[DFT-r2SCAN] In6AsO12 [R-3]: single-axis rms displacement u_rms (In, 298 K) = 0.079 Å, single-axis rms displacement u_rms (As, 298 K) = 0.065 Å, single-axis rms displacement u_rms (O, 298 K) = 0.087 Å
[r2SCAN+U] ZnCoFe4O8 [F-43m]: single-axis rms displacement u_rms (Zn, 298 K) = 0.073 Å, single-axis rms displacement u_rms (Co, 298 K) = 0.070 Å, single-axis rms displacement u_rms (Fe, 298 K) = 0.067 Å, single-axis rms displacement u_rms (O, 298 K) = 0.071 Å
[r2SCAN+rVV10] scandium(III) telluride [Immm]: single-axis rms displacement u_rms (Sc, 298 K) = 0.101 Å, single-axis rms displacement u_rms (Te, 298 K) = 0.106 Å
[DFT-r2SCAN] lanthanum yttrium sulfide [P2_1/m]: single-axis rms displacement u_rms (La, 298 K) = 0.086 Å, single-axis rms displacement u_rms (Y, 298 K) = 0.085 Å, single-axis rms displacement u_rms (S, 298 K) = 0.092 Å
[DFT-r2SCAN] AgMgF6 [P-1]: single-axis rms displacement u_rms (Ag, 298 K) = 0.083 Å, single-axis rms displacement u_rms (Mg, 298 K) = 0.097 Å, single-axis rms displacement u_rms (F, 298 K) = 0.120 Å
[DFT-r2SCAN] Ba2CuTeO6 [P-1]: single-axis rms displacement u_rms (Ba, 298 K) = 0.090 Å, single-axis rms displacement u_rms (Cu, 298 K) = 0.078 Å, single-axis rms displacement u_rms (Te, 298 K) = 0.062 Å, single-axis rms displacement u_rms (O, 298 K) = 0.102 Å
[DFT-r2SCAN] BaCa4Cu2N4 [P4/ncc]: single-axis rms displacement u_rms (Ba, 298 K) = 0.108 Å, single-axis rms displacement u_rms (Ca, 298 K) = 0.086 Å, single-axis rms displacement u_rms (Cu, 298 K) = 0.088 Å, single-axis rms displacement u_rms (N, 298 K) = 0.094 Å
[DFT-r2SCAN] Rb3CoO2 [Pnma]: single-axis rms displacement u_rms (Rb, 298 K) = 0.177 Å, single-axis rms displacement u_rms (Co, 298 K) = 0.129 Å, single-axis rms displacement u_rms (O, 298 K) = 0.164 Å
[r2SCAN+U] CaCoSi2O6 [C2/c]: single-axis rms displacement u_rms (Ca, 298 K) = 0.086 Å, single-axis rms displacement u_rms (Co, 298 K) = 0.070 Å, single-axis rms displacement u_rms (Si, 298 K) = 0.062 Å, single-axis rms displacement u_rms (O, 298 K) = 0.080 Å
[DFT-r2SCAN] beta-ruthenium tetraphosphide [P-1]: single-axis rms displacement u_rms (Ru, 298 K) = 0.050 Å, single-axis rms displacement u_rms (P, 298 K) = 0.060 Å
[DFT-r2SCAN] Ag2ZrTeO6 [R-3]: single-axis rms displacement u_rms (Ag, 298 K) = 0.102 Å, single-axis rms displacement u_rms (Zr, 298 K) = 0.059 Å, single-axis rms displacement u_rms (Te, 298 K) = 0.051 Å, single-axis rms displacement u_rms (O, 298 K) = 0.090 Å
[DFT-r2SCAN] monoclinic aluminium niobate: single-axis rms displacement u_rms (Al, 298 K) = 0.062 Å, single-axis rms displacement u_rms (Nb, 298 K) = 0.053 Å, single-axis rms displacement u_rms (O, 298 K) = 0.076 Å